{"formula": "low-density amorphous structure of InGaZnO4 at 5.53 grams per cubic centimetre", "case": "Zn atom (with a share of the trapped electrons; neighbours O at 1.84, 2.06 and 2.11 Å; nearest metal In at 2.43 Å; 3.86 Å from the defect) at an O vacancy holding one H (charge -1; as H on metal; the missing O was bonded to 3 In and 1 Ga; nearest metals Ga at 1.9 Å, In at 2.6 Å, In at 2.7 Å, In at 3.1 Å and Ga at 3.2 Å)", "xc": "DFT (r2SCAN)", "remark": "such values missed their lab check; a learned potential made the glass; metals trap two of the electrons, and in HSE06 such forms are almost never as stable as charge +1; includes a lasting rearrangement of the glass", "C_Q (e²qQ/h) of ⁶⁷Zn [MHz]": -30.6, "η_Q": 0.39}